- scheelite-type praseodymium arsenate: r2SCAN meta-GGA formation energy per atom -2.6 eV/atom